Calculated properties

SrLa5Ag6 [Cmmm] was studied in MACE-MPA-0 (machine-learned potential), where its bulk modulus K equals 44 GPa.
Within PBEsol, HfRuSi [Pnma] is found to have a bulk modulus K of 206 GPa.